| Crystal | Symmetry | Case | Method | Result |
|---|---|---|---|---|
| RbCaH2F | P4/mmm | uniaxial strain ε = +1.6% along [100] | GGA-PBEsol | E_strained − E_unstrained 0.731 meV per atom; uniaxial stress (tension positive) 0.812 GPa |
| BaIn2 | Imma | - | GGA-PBEsol | mean atomic volume 31 Å³ per atom |